{"compound": "amorphous InGaZnO4 surface with OH at an areal density of 6.9 nm⁻²", "system": "C atom (in C5H14NOSn; bonded to H, 2 C and Sn) of the adsorbed product of the step O-Sn(iPr)(NMe2)2* + H2O → O-Sn(iPr)(NMe2)(OH)* + HNMe2 (earlier: Sn(iPr)(NMe2)3 binds at O-H and loses NMe2 as HNMe2), coverage 0.86 per nm²", "method": "r2SCAN on r2SCAN+rVV10 geometries", "remark": "one small patch, and a learned potential made the glass; the surface is metastable, as it has a lower form; the product may have lower forms", "ground-state q_Bader(C) [e]": -0.27, "Bader charge on C in the core-hole state, including the charge of the hole [e]": -1.14, "number of electrons gained by the adsorbate on core-hole formation from Bader analysis, which overestimates the charge transfer": 0.22}
{"compound": "p(2×2)-O/Ir(111) (0.25 ML, fcc hollow)", "system": "C atom (in C3H9AlN; bonded to 3 H and N; one of 3 alike) of reacted AlH3(NMe3) (split into C3H11AlN (on Ir and O) and H (on Ir)), coverage 0.98 per nm²", "method": "r2SCAN on r2SCAN+rVV10 geometries", "remark": "other products may be lower", "ground-state q_Bader(C) [e]": 0.24, "spread of the C 1s initial-state shifts across like atoms (highest minus lowest) [eV]": 0.09}
{"compound": "fluorinated m-HfO2(001) with 7.6 bridging F/nm²", "system": "C atom (in C5HF6O2; bonded to 3 F and C; C-F 1.32 to 1.39 Å, C-C 1.55 Å) of reacted hexafluoroacetylacetone (enol) (split into C5HF6O2 (on Hf) and H (on O)), coverage 0.95 per nm²", "method": "r2SCAN on r2SCAN+rVV10 geometries", "remark": "one of several forms of this termination; the surface is metastable, as it has a lower form; other products may be lower; less sure, as electrons probably drifted into a level that the hole pulls down", "Bader charge on C in the core-hole state, including the charge of the hole [e]": 0.91, "number of electrons gained by the adsorbate on core-hole formation from Bader analysis, which overestimates the charge transfer": 0.13}
{"compound": "α-cristobalite SiO2(101) with 4.9 Q³ silanols/nm²", "system": "C atom (in C3H9O2Si; bonded to 3 H and Si) of the adsorbed product of the step O-H* + SiMe(OMe)3 → O-SiMe(OMe)2* + MeOH, coverage 0.61 per nm²", "method": "r2SCAN on r2SCAN+rVV10 geometries", "remark": "the product may have lower forms", "ground-state q_Bader(C) [e]": -0.78, "Bader charge on C in the core-hole state, including the charge of the hole [e]": -1.42, "number of electrons gained by the adsorbate on core-hole formation from Bader analysis, which overestimates the charge transfer": 0.08}
{"compound": "(0001)-oriented AlN with three-quarters of a monolayer of fluorine atoms, referenced to the topmost aluminum layer", "system": "C atom (in C2H5; bonded to 3 H and C, and to Al of the surface) of reacted ZnEt2 (split into C2H5Zn (on F) and C2H5 (on Al)), coverage 1.00 per nm²", "method": "r2SCAN on r2SCAN+rVV10 geometries", "remark": "the slab has an unscreened polarization field; other products may be lower", "ground-state q_Bader(C) [e]": -0.20, "Bader charge on C in the core-hole state, including the charge of the hole [e]": -1.20, "number of electrons gained by the adsorbate on core-hole formation from Bader analysis, which overestimates the charge transfer": 0.17}
{"compound": "clean TiN(100)", "system": "C atom (in C4H10AlO; bonded to 3 H and C; one of 2 alike) of the adsorbed product of the step AlMe2(OiPr) → AlMe(OiPr)* + Me*, coverage 0.86 per nm²", "method": "r2SCAN on r2SCAN+rVV10 geometries", "remark": "the program warned about the relaxation's electronic state; the product may have lower forms; the hole is probably overscreened in this small cell; a charge-transfer final state, so the main line may lie higher", "Bader charge on C in the core-hole state, including the charge of the hole [e]": -1.18, "number of electrons gained by the adsorbate on core-hole formation from Bader analysis, which overestimates the charge transfer": 0.65}
{"compound": "bare Ru(0001)", "system": "C atom (bonded to H, 2 C and Ru; one of 5 alike) of intact adsorbed (benzene)(1,3-cyclohexadiene)ruthenium, coverage 0.99 per nm²", "method": "r2SCAN on r2SCAN+rVV10 geometries", "remark": "partly dissociated, with a bond stretched by over 18%", "ground-state q_Bader(C) [e]": -0.06, "spread of the C 1s initial-state shifts across like atoms (highest minus lowest) [eV]": 0.37}
{"compound": "bare Ge(100), with buckled dimers (p(2×2))", "system": "C atom (in C2H5; bonded to 3 H and C) of reacted AlEt3 (split into C4H10Al (on Ge) and C2H5 (on Ge)), coverage 0.78 per nm²", "method": "r2SCAN on r2SCAN+rVV10 geometries", "remark": "other products may be lower", "ground-state q_Bader(C) [e]": 0.13, "Bader charge on C in the core-hole state, including the charge of the hole [e]": -1.11, "number of electrons gained by the adsorbate on core-hole formation from Bader analysis, which overestimates the charge transfer": 0.22}
{"compound": "pristine Co(0001)", "system": "C atom (bonded to H and 2 C, and to Co of the surface; C-C 1.43 to 1.44 Å, C-surface Co 2.36 Å; one of 2 alike) of intact adsorbed PhSH, coverage 1.19 per nm²", "method": "r2SCAN on r2SCAN+rVV10 geometries", "remark": "at best metastable, as a reacted form is lower", "ground-state q_Bader(C) [e]": -0.23, "Bader charge on C in the core-hole state, including the charge of the hole [e]": -1.23, "number of electrons gained by the adsorbate on core-hole formation from Bader analysis, which overestimates the charge transfer": 0.87}
{"compound": "bare a-Al2O3 surface", "system": "C atom (in C2H5Zn; bonded to 2 H, C and Zn) of reacted ZnEt2 (split into C2H5Zn (on O) and C2H5 (on Al)), coverage 0.90 per nm²", "method": "r2SCAN on r2SCAN+rVV10 geometries", "remark": "one small patch, and a learned potential made the glass; other products may be lower", "ground-state q_Bader(C) [e]": -0.28, "Bader charge on C in the core-hole state, including the charge of the hole [e]": -1.14, "number of electrons gained by the adsorbate on core-hole formation from Bader analysis, which overestimates the charge transfer": 0.16}
{"compound": "hydroxylated monoclinic ZrO2(001) surface (7.5 bridging OH/nm²)", "system": "C atom (in C7H11HfN; bonded to H, 2 C and Hf; one of 5 alike) of the adsorbed product of the step O-H* + O-Hf(C5H5)(NMe2)2* → (O)2Hf(C5H5)(NMe2)* + HNMe2 (earlier: HfCp(NMe2)3 binds at O-H and loses NMe2 as HNMe2), coverage 0.93 per nm²", "method": "r2SCAN on r2SCAN+rVV10 geometries", "remark": "the product may have lower forms", "ground-state q_Bader(C) [e]": -0.16, "Bader charge on C in the core-hole state, including the charge of the hole [e]": -1.25, "number of electrons gained by the adsorbate on core-hole formation from Bader analysis, which overestimates the charge transfer": 0.21, "spread of the C 1s initial-state shifts across like atoms (highest minus lowest) [eV]": 0.12}
{"compound": "Si(100)(2×1) with 0.5 ML OH and 0.5 ML H paired on each dimer, with OH confined to one side of the row", "system": "C atom (in a molecule with no bond to the surface; bonded to 2 H, N and C) of intact adsorbed BuNH2, coverage 0.85 per nm²", "method": "r2SCAN on r2SCAN+rVV10 geometries", "remark": "the surface is metastable, as it has a lower form", "ground-state q_Bader(C) [e]": 0.47, "Bader charge on C in the core-hole state, including the charge of the hole [e]": -0.73, "number of electrons gained by the adsorbate on core-hole formation from Bader analysis, which overestimates the charge transfer": 0.09}
{"compound": "pristine Ti(0001)", "system": "C atom (in C6H12NSi2; bonded to 3 H and Si; C-Si 1.87 Å; one of 2 alike) of reacted SiMe3(NHSiMe3) (split into C6H12NSi2 (on Ti) and 7 × H (on Ti)), coverage 0.84 per nm²", "method": "r2SCAN on r2SCAN+rVV10 geometries", "remark": "other products may be lower; the hole is probably overscreened in this small cell; a charge-transfer final state, so the main line may lie higher", "Bader charge on C in the core-hole state, including the charge of the hole [e]": -1.38, "number of electrons gained by the adsorbate on core-hole formation from Bader analysis, which overestimates the charge transfer": 0.55}
{"compound": "0.5 ML O(3-fold hollow)/Mo(110)-(2×1)", "system": "C atom (in C9H21O3Ti; bonded to H, O and 2 C; one of 3 alike) of reacted Ti(OiPr)4 (split into C9H21O3Ti (on Mo and O) and C3H7O (on Mo)), coverage 0.55 per nm²", "method": "r2SCAN on r2SCAN+rVV10 geometries", "remark": "other products may be lower", "ground-state q_Bader(C) [e]": 0.49, "Bader charge on C in the core-hole state, including the charge of the hole [e]": -0.58, "number of electrons gained by the adsorbate on core-hole formation from Bader analysis, which overestimates the charge transfer": 0.44, "spread of the C 1s initial-state shifts across like atoms (highest minus lowest) [eV]": 0.09}
{"compound": "4H-SiC", "space_group": "P63mc", "system": "S on C's site next to Sc on Si's site, 4H polytype, charge +1, on the C site with 4 Si at 1.89 Å and the Si site with 4 C at 1.88 to 1.89 Å, atom: C with 3 Si at 1.82 to 1.85 Å and 1 Sc at 2.07 Å, 2.1 Å from the defect", "method": "r²SCAN", "C Bader charge q (ground state) [e]": -2.61, "defect-induced change in the Bader charge on carbon [e]": 0.12}
{"compound": "pristine bixbyite-type In2O3(111)", "system": "C atom (bonded to 3 H and C; C-C 1.52 Å) of intact adsorbed iPrOH, coverage 0.56 per nm²", "method": "r2SCAN on r2SCAN+rVV10 geometries", "ground-state q_Bader(C) [e]": 0.02, "Bader charge on C in the core-hole state, including the charge of the hole [e]": -1.12, "number of electrons gained by the adsorbate on core-hole formation from Bader analysis, which overestimates the charge transfer": 0.11}
{"compound": "bare Cu2O(111)", "system": "C atom (in C4H10AlO; bonded to H, O and 2 C) of reacted AlMe2(OiPr) (split into C4H10AlO (on Cu and O) and CH3 (on O)), coverage 0.81 per nm²", "method": "r2SCAN on r2SCAN+rVV10 geometries", "remark": "another termination may be more stable; the surface is metastable, as it has a lower form; includes a rearrangement of the slab; other products may be lower", "ground-state q_Bader(C) [e]": 0.69, "Bader charge on C in the core-hole state, including the charge of the hole [e]": -0.46, "number of electrons gained by the adsorbate on core-hole formation from Bader analysis, which overestimates the charge transfer": 0.18}
{"compound": "clean (001)-oriented C54 TiSi2 surface", "system": "C atom (bonded to N and 3 C; C-N 1.49 Å, C-C 1.53 to 1.54 Å) of intact adsorbed W(NtBu)2(NMe2)2, coverage 0.64 per nm²", "method": "r2SCAN on r2SCAN+rVV10 geometries", "remark": "the thin slab distorts; the surface is metastable, as it has a lower form; partly dissociated, with a bond stretched by over 18%; a bond of the surface opens", "ground-state q_Bader(C) [e]": 0.40, "Bader charge on C in the core-hole state, including the charge of the hole [e]": -0.67, "number of electrons gained by the adsorbate on core-hole formation from Bader analysis, which overestimates the charge transfer": 0.64}
{"compound": "bare Cu(111)", "system": "C atom (bonded to 3 H and Si; one of 3 alike) of intact adsorbed trimethyl(pyrrolidino)silane, coverage 0.67 per nm²", "method": "r2SCAN on r2SCAN+rVV10 geometries", "ground-state q_Bader(C) [e]": -0.77, "Bader charge on C in the core-hole state, including the charge of the hole [e]": -1.43, "number of electrons gained by the adsorbate on core-hole formation from Bader analysis, which overestimates the charge transfer": 0.30, "spread of the C 1s initial-state shifts across like atoms (highest minus lowest) [eV]": 0.11}
{"compound": "pristine W(110)", "system": "C atom (bonded to 3 C, and to W of the surface) of intact adsorbed Pt(MeCp)Me3, coverage 0.88 per nm²", "method": "r2SCAN on r2SCAN+rVV10 geometries", "remark": "partly dissociated, with a bond stretched by over 18%; at best metastable, as a reacted form is lower", "ground-state q_Bader(C) [e]": -0.21, "Bader charge on C in the core-hole state, including the charge of the hole [e]": -1.18, "number of electrons gained by the adsorbate on core-hole formation from Bader analysis, which overestimates the charge transfer": 0.88}
{"compound": "(OH + H)/Si0.5Ge0.5(100) (Si–OH and Ge–H on each dimer, alternate sides of the row)", "system": "C atom (in C4F6; bonded to 2 F and C, and to Si of the surface) of reacted hexafluorobutadiene (inserted into a surface Ge-Si bond), coverage 0.82 per nm²", "method": "r2SCAN on r2SCAN+rVV10 geometries", "remark": "one random arrangement of the alloy; other products may be lower", "ground-state q_Bader(C) [e]": 0.58, "Bader charge on C in the core-hole state, including the charge of the hole [e]": 0.01, "number of electrons gained by the adsorbate on core-hole formation from Bader analysis, which overestimates the charge transfer": 0.40}
{"compound": "bare InAs(110)", "system": "C atom (in C2H6In; bonded to 3 H and In; one of 2 alike) of the adsorbed product of the step InMe3 → InMe2* + Me*, coverage 0.64 per nm²", "method": "r2SCAN on r2SCAN+rVV10 geometries", "remark": "the product may have lower forms", "ground-state q_Bader(C) [e]": -0.40, "Bader charge on C in the core-hole state, including the charge of the hole [e]": -1.24, "number of electrons gained by the adsorbate on core-hole formation from Bader analysis, which overestimates the charge transfer": 0.29, "spread of the C 1s initial-state shifts across like atoms (highest minus lowest) [eV]": 0.07}
{"compound": "clean MgO(100)", "system": "C atom (bonded to 3 H and N; one of 8 alike) of intact adsorbed Sn(NMe2)4, coverage 0.71 per nm²", "method": "r2SCAN on r2SCAN+rVV10 geometries", "ground-state q_Bader(C) [e]": 0.37, "Bader charge on C in the core-hole state, including the charge of the hole [e]": -0.78, "number of electrons gained by the adsorbate on core-hole formation from Bader analysis, which overestimates the charge transfer": 0.13, "spread of the C 1s initial-state shifts across like atoms (highest minus lowest) [eV]": 0.42}
{"compound": "zinc-blende ZnS(110), with one H2S for each top Zn, a third of them split into SH and H", "system": "C atom (in C2H6S; bonded to 3 H and C) of reacted EtSH (bonded to the surface, from which H2S came loose), coverage 0.82 per nm²", "method": "r2SCAN on r2SCAN+rVV10 geometries", "remark": "the surface is metastable, as it has a lower form; other products may be lower", "ground-state q_Bader(C) [e]": 0.04, "Bader charge on C in the core-hole state, including the charge of the hole [e]": -1.11, "number of electrons gained by the adsorbate on core-hole formation from Bader analysis, which overestimates the charge transfer": 0.14}